Calculated properties

Calculations on a substitutional Sr impurity at the Y site in fergusonite YNbO4 (site fraction 1/8) with r²SCAN+D3(BJ) (remark: doubtful: it includes the strain energy of another functional's geometry) yield a substitution energy of 4.86 eV.
Calculations on a substitutional Sn impurity at the Mo site (10-fold site) in MoAl4 in Cm, monoclinic (site fraction 1/6) with HSE06 (remark: doubtful: it includes the strain energy of another functional's geometry) yield a substitution energy of 3.36 eV.
With r2SCAN, we obtain for a substitutional Ag impurity at the Sr site in scheelite-type SrMoO4 in I41/a, tetragonal (site fraction 1/4) a substitution energy of 8.83 eV.
Calculations on a substitutional Ru impurity at the Mg site in MgSiO3 post-perovskite in Cmcm, orthorhombic (site fraction 1/12) with PBEsol yield a substitution energy of 6.87 eV.
With HSE06, we obtain for a substitutional C impurity at the N site (next to 1 Al and 3 Ga) in InGa5Al2N8 in P-4m2, tetragonal (site fraction 1/16) (remark: doubtful: the cell isn't fully relaxed) a substitution energy of 4.27 eV.
With MACE-MPA-0 (machine-learned potential), we obtain for W substituting for Cr (6-fold site) in Nb3Cr3C in Fd-3m (1 in 12) a substitution energy of 0.11 eV.
Calculations on Lu substituting for Y (next to 2 Al, 10 Y and 1 Zn) in Y8ZnAl2 in P-1 (1 in 24) with PBEsol yield a substitution energy of 0.10 eV.
With r2SCAN, we obtain for a substitutional Zn impurity at the Ge site in YbFe2Ge2 in I4/mmm, tetragonal (site fraction 1/10) a substitution energy of 1.01 eV.
With HSE06, we obtain for Ga substituting for Al (next to 2 P and 2 Sb) in In2AlPSb2 in Cm (1 in 6) (remark: doubtful: it includes the strain energy of another functional's geometry) a substitution energy of 0.30 eV.
Calculations on a substitutional Sn impurity at the Al site in Sc3Zn8Al in R3m, rhombohedral (site fraction 1/4) with PBEsol yield a substitution energy of 0.14 eV.
Calculations on a substitutional Sb impurity at the Bi site in Pd6CuBi in P4/mmm, tetragonal (site fraction 1/4) with HSE06 (remark: doubtful: it includes the strain energy of another functional's geometry) yield a substitution energy of -0.59 eV.
Calculations on Cs substituting for Ba in BaMgLaRuO6 in I-4 (1 in 4) with PBEsol (remark: not the ground state) yield a substitution energy of 4.65 eV.
With PBEsol, we obtain for a substitutional As impurity at the Si site (5-fold site) in Ca2Pt4GaSi3 in C222, orthorhombic (site fraction 1/9) a substitution energy of 0.55 eV.
With r2SCAN, we obtain for a substitutional Ni impurity at the Ru site (8-fold site) in Ru2RhCoAl4 in R3m, rhombohedral (site fraction 1/8) a substitution energy of -0.13 eV.
With r²SCAN+SOC, we obtain for a substitutional Pt impurity at the Pd site (11-fold site) in Pd7SnGe2 in Fmmm, orthorhombic (site fraction 1/21) (remark: doubtful: it includes the strain energy of another functional's geometry) a substitution energy of 0.11 eV.
With PBEsol, we obtain for a substitutional Sb impurity at the Hg site (site 1 of 2) in AgHg2BSe4 in I-4, tetragonal (site fraction 1/8) (remark: doubtful) a substitution energy of 1.25 eV.
Calculations on Zr substituting for W in beta-WB in Cmcm (1 in 14) with PET-OMAD-S (machine-learned potential) yield a substitution energy of -1.12 eV.
Calculations on Ni substituting for Al in Fe2CoAl4 in I4/mmm (1 in 16) with MACE-MPA-0 (machine-learned potential) yield a substitution energy of 1.22 eV.
Calculations on a substitutional Nb impurity at the Cu site in rhombohedral LaCuO3 (site fraction 1/8) with PBEsol (remark: doubtful: two programs disagree under PBEsol) yield a substitution energy of -7.35 eV.
With HSE06, we obtain for a substitutional Sn impurity at the Ge site in Mg2Ge2PAs3 in C2, monoclinic (site fraction 1/8) (remark: doubtful: it includes the strain energy of another functional's geometry) a substitution energy of -0.06 eV.
With LDA, we obtain for a substitutional In impurity at the Cr site in C15 NbCr2 in Fd-3m, cubic (site fraction 1/16) (remark: doubtful: it includes the strain energy of another functional's geometry) a substitution energy of 1.01 eV.
With SevenNet-0 (machine-learned potential), we obtain for a substitutional Lu impurity at the Ba site in Ba2LaNbO6 in C2/m, monoclinic (site fraction 1/6) a substitution energy of -0.38 eV.
With LDA, we obtain for a substitutional Rh impurity at the Ta site in alpha-Ta2C in P-3m1, trigonal (site fraction 1/18) (remark: doubtful: it includes the strain energy of another functional's geometry) a substitution energy of 1.70 eV.
With LDA, we obtain for a substitutional Sb impurity at the Ni site (site 1 of 2) in Ni3GeS4 in I-42m, tetragonal (site fraction 1/12) (remark: doubtful: it includes the strain energy of another functional's geometry) a substitution energy of 2.22 eV.